When La6IrO12 in R-3 is calculated with DSH (remark: doubtful), the calculated largest spacing between adjacent energy levels near the Fermi level is 3.077 eV.

We ran LDA on the neutral Te vacancy in Cd3Se2Te in Fdd2 (24-atom cell) and found that its calculated largest spacing between adjacent energy levels near the Fermi level is 0.736 eV and its calculated highest occupied to lowest unoccupied eigenvalue gap is 0.736 eV.

We ran HSE06 on the neutral Zn vacancy in Hg2Zn2OF6 in Fd-3m (44-atom cell) and found that its calculated largest spacing between adjacent energy levels near the Fermi level is 1.598 eV, its calculated highest occupied to lowest unoccupied eigenvalue gap is 0.000 eV, its total magnetization of the cell is 2 μ_B and its largest on-site spin moment is 0.399 μ_B.

We ran TM on LiH3O2 in C2/m and found that its calculated largest spacing between adjacent energy levels near the Fermi level is 4.820 eV and its calculated highest occupied to lowest unoccupied eigenvalue gap is 4.820 eV.